Computed values

crystal; case; method; remark; In 3d chemical shift in binding energy, referenced to the average of all In sites in the defect-free film [eV]
amorphous InGaZnO4 (a-InGaZnO4); "In atom (with a share of the trapped electrons; neighbours O at 2.17, 2.22 and 2.23 Å; nearest metal Zn at 2.58 Å; 1.42 Å from the defect) at an O vacancy holding one H (charge -1; as H on metal; the missing O was bonded to 1 In and 3 Zn; nearest metals In at 1.4 Å, Zn at 2.2 Å, Zn at 2.4 Å, Zn at 3.0 Å and In at 3.2 Å)"; r2SCAN ΔSCF; "not checked against measurements; a learned potential made the glass; metals trap two of the electrons, and in HSE06 such forms are almost never as stable as charge +1; includes a lasting rearrangement of the glass; without the cell's charged background, about 0.2 eV higher per unit of positive charge"; -0.33